PET-OMat-S (machine-learned potential) predicts that ThCr2Si2-type BaRu2As2 (I4/mmm) has a volume of 22 Å³/atom.